Calculated properties

GLLB-SC predicts that rocksalt SrS (shear strain of +4.5% between the [001] and [110] directions) has a hole conductivity effective mass (directional harmonic mean) of 0.679 mₑ.
GGA-PBEsol gives Mg₄Tl₃Ag (Im3̄m) a volume of 21.9 Å3/atom.
GGA-PBEsol gives rocksalt MgSe (shear strain of +1.8% between the [110] and [001] directions) a low-frequency dielectric constant of 17.5.
PBE+D3(BJ) predicts that berndtite (SnS₂) (P3̄m1) has a hole conductivity effective mass (directional harmonic mean) of 0.701 mₑ, a modulus of rigidity (Hill average) of 22.97 GPa, a Hill-averaged Young's modulus of 56.69 GPa, an elastic stiffness c11 of 125.4 GPa and an elastic stiffness c12 of 32.66 GPa.